DFT results

formula	theory	shortest iridium-iridium distance [angstrom]
the Σ83 (119)[1-10] symmetric tilt grain boundary in fcc Ir	DFT (r2SCAN)	2.41